Calculations on interstitial H in amorphous In-Ga-Zn oxide (In:Ga:Zn = 2:2:1) (mean over sites) with r2SCAN + transition-state theory (remark: a learned potential made the glass; not checked against measurements; leaves out hops that are too fast for the theory, which lowers the mean) yield an order of magnitude (log10) of the per-second rate at which the proton moves to another O by its lowest-barrier hop at 250 °C, charge state +1 of 7.2 and an order of magnitude (log10) of the per-second rate at which the proton moves to another O by its lowest-barrier hop at 400 °C, charge state +1 of 8.5. Calculations on substitutional hydrogen on an oxygen site, H_O, in amorphous indium gallium zinc oxide (In:Ga:Zn = 3:1:2) (mean over sites) with r2SCAN + transition-state theory (remark: a learned potential made the glass; not checked against measurements; in r2SCAN it would probably ionise first at some sites) yield a log10 hopping rate [s⁻¹], easiest (lowest-Ea) H hop among metals, charge +1, 100 °C of -7.9, a log10 hopping rate [s⁻¹], easiest (lowest-Ea) H hop among metals, charge +1, 250 °C of -2.1 and a log10 hopping rate [s⁻¹], easiest (lowest-Ea) H hop among metals, charge +1, 400 °C of 1.2. With r2SCAN + transition-state theory, we obtain for the H2 interstitial in amorphous InGaZnO4 (mean over sites beside voids) (remark: a learned potential made the glass; not checked against measurements) a log10(Γ/s⁻¹) for H2 site-to-site hopping via the lowest barrier, q = 0, T = 100 °C of 1.3, a log10(Γ/s⁻¹) for H2 site-to-site hopping via the lowest barrier, q = 0, T = 250 °C of 4.6 and a log10(Γ/s⁻¹) for H2 site-to-site hopping via the lowest barrier, q = 0, T = 400 °C of 6.3. Calculations on interstitial F in amorphous In-Ga-Zn oxide (In:Ga:Zn = 4:2:3) (mean over sites) with HSE06 + transition-state theory with r2SCAN prefactors (remark: a learned potential made the glass; not checked against measurements; a lower hop is often missed; one hop doesn't show how mobile it is) yield a log10 of the lowest-barrier hop rate per second, charge -1, F moving to another site, at 100 °C of -4.0, a log10 of the lowest-barrier hop rate per second, charge -1, F moving to another site, at 250 °C of 0.9 and a log10 of the lowest-barrier hop rate per second, charge -1, F moving to another site, at 400 °C of 3.6. Calculations on interstitial F in amorphous In-Zn oxide (In:Zn = 1:1) (mean over sites) with HSE06 + transition-state theory with r2SCAN prefactors (remark: a learned potential made the glass; not checked against measurements; a lower hop is often missed; one hop doesn't show how mobile it is; leaves out hops that are too fast for the theory, which lowers the mean) yield a log10 of the lowest-barrier hop rate per second, charge -1, F moving to another site, at 100 °C of -1.6, a log10 of the lowest-barrier hop rate per second, charge -1, F moving to another site, at 250 °C of 2.5 and a log10 of the lowest-barrier hop rate per second, charge -1, F moving to another site, at 400 °C of 4.7. With r2SCAN + transition-state theory, we obtain for chlorine substituting for oxygen in amorphous indium gallium zinc oxide (In:Ga:Zn = 2:1:2) (mean over sites) (remark: a learned potential made the glass; not checked against measurements; a lower hop is often missed; one hop doesn't show how mobile it is) a log10 of the lowest-barrier hop rate per second, charge +1, Cl moving to another site, at 100 °C of -6.4, a log10 of the lowest-barrier hop rate per second, charge +1, Cl moving to another site, at 250 °C of -1.0 and a log10 of the lowest-barrier hop rate per second, charge +1, Cl moving to another site, at 400 °C of 2.0. Calculations on a substitutional chlorine impurity (Cl_O) in an amorphous oxide of In and Ga in the atomic ratio 2:1 (mean over sites) with r2SCAN + transition-state theory (remark: a learned potential made the glass; not checked against measurements; a lower hop is often missed; one hop doesn't show how mobile it is) yield a log10 of the lowest-barrier hop rate per second, charge +1, Cl moving to another site, at 100 °C of -9.1, a log10 of the lowest-barrier hop rate per second, charge +1, Cl moving to another site, at 250 °C of -2.8 and a log10 of the lowest-barrier hop rate per second, charge +1, Cl moving to another site, at 400 °C of 0.7. Calculations on a substitutional fluorine impurity (F_O) in an amorphous oxide of In and Zn in the atomic ratio 1:2 (mean over sites) with HSE06 (relaxed in HSE06) + transition-state theory with r2SCAN prefactors (remark: a learned potential made the glass; not checked against measurements; a lower hop is often missed; one hop doesn't show how mobile it is) yield a log10 of the lowest-barrier hop rate per second, charge +1, F moving to another site, at 100 °C of -2.9, a log10 of the lowest-barrier hop rate per second, charge +1, F moving to another site, at 250 °C of 1.7 and a log10 of the lowest-barrier hop rate per second, charge +1, F moving to another site, at 400 °C of 4.3. Calculations on amorphous gallium tin oxide (Ga:Sn = 1:1 in atomic ratio) with interstitial hydrogen (mean over sites) with HISS + transition-state theory with r2SCAN prefactors (remark: a learned potential made the glass; not checked against measurements; only 5 of 12 sites gave a value) yield a log₁₀ Γ (Γ in s⁻¹), minimum-barrier hop from metal-bonded H to hydroxyl, charge -1, T = 100 °C of 1.5, a log₁₀ Γ (Γ in s⁻¹), minimum-barrier hop from metal-bonded H to hydroxyl, charge -1, T = 250 °C of 4.9 and a log₁₀ Γ (Γ in s⁻¹), minimum-barrier hop from metal-bonded H to hydroxyl, charge -1, T = 400 °C of 6.8. Calculations on Cl on O's site in amorphous In-Ga oxide (In:Ga = 1:1) (mean over sites) with r2SCAN + transition-state theory (remark: a learned potential made the glass; not checked against measurements; a lower hop is often missed; one hop doesn't show how mobile it is) yield a log10 of the lowest-barrier hop rate per second, charge +1, Cl moving to another site, at 100 °C of -13.0, a log10 of the lowest-barrier hop rate per second, charge +1, Cl moving to another site, at 250 °C of -5.7 and a log10 of the lowest-barrier hop rate per second, charge +1, Cl moving to another site, at 400 °C of -1.6. With DD-PBE0 + transition-state theory with r2SCAN prefactors, we obtain for interstitial H in amorphous In-Sn-Zn oxide (In:Sn:Zn = 3:1:2) (mean over sites) (remark: a learned potential made the glass; not checked against measurements) an order of magnitude (log10) of the per-second rate at which the proton moves to another O by its lowest-barrier hop at 100 °C, charge state +1 of 5.8, an order of magnitude (log10) of the per-second rate at which the proton moves to another O by its lowest-barrier hop at 250 °C, charge state +1 of 7.8 and an order of magnitude (log10) of the per-second rate at which the proton moves to another O by its lowest-barrier hop at 400 °C, charge state +1 of 8.9. With r2SCAN + transition-state theory, we obtain for an interstitial O2 molecule in 1:1:2 amorphous In-Ga-Zn oxide (ratio In:Ga:Zn) (mean over sites beside voids) (remark: a learned potential made the glass; not checked against measurements; it may sooner change its charge at most sites; a lower hop is often missed; one hop doesn't show how mobile it is) a log10(Γ/s⁻¹) for O2 site-to-site hopping via the lowest barrier, q = 0, T = 100 °C of -10.2, a log10(Γ/s⁻¹) for O2 site-to-site hopping via the lowest barrier, q = 0, T = 250 °C of -3.8 and a log10(Γ/s⁻¹) for O2 site-to-site hopping via the lowest barrier, q = 0, T = 400 °C of -0.2.